[GW (G₀W₀@PBE)] CsICl2 (R-3m), +1.5% shear strain between [0001] and [1-100]: theoretical VBM–CBM gap = 4.43 eV
[HSEsol] calcite-type AlBO3 (R-3c): theoretical VBM–CBM gap = 7.74 eV
[BLYP] PbF2 (Fm-3m): theoretical VBM–CBM gap = 4.38 eV; vs observed: band gap = 5.0 eV (cubic)
[DFT (PBE)] Hf1 S4 Sn1 (P-3m1): theoretical VBM–CBM gap = 0.92 eV
[HSE06 hybrid DFT] Bi2 Pb2 Se5 (P-3m1): theoretical VBM–CBM gap = 0.85 eV
[HSE06 hybrid DFT] Ge1 Mg1 O6 Si2 (R3): theoretical VBM–CBM gap = 4.16 eV
[GW (G₀W₀@LDA)] Al3 As2 P1 (P3m1), pressure: 4 GPa: theoretical VBM–CBM gap = 1.78 eV
[DFT (PBEsol)] Mo1 Nb1 (R-3m), fixed WMo cell: theoretical VBM–CBM gap = 0.00 eV
[PBE+D3(BJ)] Pt4SSe3Te4 (P3m1), +2% uniaxial strain along [0001]: theoretical VBM–CBM gap = 0.00 eV
[HSE06 hybrid DFT] Eu2 O8 P2 Sr1 (R-3m): theoretical VBM–CBM gap = 3.39 eV
[HSE06 hybrid DFT] wurtzite CdS (P6_3mc): theoretical VBM–CBM gap = 1.87 eV; vs observed: band gap = 2.42 eV (bulk)
[GW (G₀W₀@PBE)] hexagonal La2O3 (P-3m1): theoretical VBM–CBM gap = 5.17 eV; vs observed: band gap = 5.4 eV
[DFT-LDA] Bi1 Br1 Se1 (Pnma) (remark: doubtful: the k-points may have missed a band edge, or a crossing of bands): theoretical VBM–CBM gap = 1.36 eV; vs observed: optical gap = 1.54 eV (light polarised E perpendicular to c)
[DFT-LDA] In1 Pt3 (Pm-3m), fixed Ag3In cell: theoretical VBM–CBM gap = 0.00 eV; vs observed: unstrained In1 Pt3 (Cu3Au type, Pm-3m): band gap = 0 eV (a metal, no gap)
[DFT (PBE)] Ge3 N4 (I-43d): theoretical VBM–CBM gap = 1.49 eV
[DFT (PBEsol)] Au3 Co3 Pd1 Zn1 (P4mm): theoretical VBM–CBM gap = 0.00 eV